First-principles data

## Ag2K4SbAs [#38]
LDA (VWN) results
remark: doubtful: it includes the strain energy of another functional's geometry
ΔE_mix vs. Cmcm K2AgAs and Cmcm K2AgSb: 3.372 meV atom⁻¹